According to r²SCAN, an O atom (bonded to 1 Ga and 2 Zn at 1.80 to 1.95 Å) in amorphous gallium zinc oxide with an atomic Ga:Zn ratio of 1:2 (quenched sample no. 4, free of defects) (remark: such values missed their lab check; a learned potential made the glass) has a ¹⁷O quadrupolar coupling constant C_Q of 4.92 MHz and an EFG asymmetry parameter η of 0.29. At the HSE06 on r2SCAN geometries level, an O atom (neighbours Zn at 1.89 Å (which has 4 O), Zn at 1.91 Å (4 O), Ga at 2.15 Å (4 O), In at 2.44 Å (4 O); 3.12 Å from the defect) at an O vacancy holding one H (charge -1; as H on metal; the missing O was bonded to 1 In, 1 Ga and 2 Zn; nearest metals Zn at 1.9 Å, Zn at 2.0 Å, Ga at 2.0 Å, In at 2.2 Å and Zn at 2.8 Å) in a-In–Ga–Zn–O with cation ratio In:Ga:Zn = 1:3:6 (remark: such values missed their lab check; a learned potential made the glass; it may ionize in a larger cell; metals trap two of the electrons, and in HSE06 such forms are almost never as stable as charge +1) shows a ¹⁷O quadrupolar coupling constant C_Q of 3.28 MHz and an EFG asymmetry parameter η of 0.57. According to r²SCAN, an O atom (bonded to 1 Ga and 2 Zn at 1.81 to 1.98 Å) in a-In–Ga–Zn–O with cation ratio In:Ga:Zn = 1:4:1 (quenched sample no. 5, free of defects) (remark: such values missed their lab check; a learned potential made the glass; the sign means little, as η is near 1) has a ¹⁷O quadrupolar coupling constant C_Q of -4.80 MHz and an EFG asymmetry parameter η of 0.97. At the r²SCAN level, an O atom (bonded to 3 In and 1 Zn at 2.01 to 2.27 Å) in a-In–Ga–Zn–O with cation ratio In:Ga:Zn = 2:1:3 (quenched sample no. 6, free of defects) (remark: such values missed their lab check; a learned potential made the glass) shows a ¹⁷O quadrupolar coupling constant C_Q of 2.61 MHz and an EFG asymmetry parameter η of 0.33.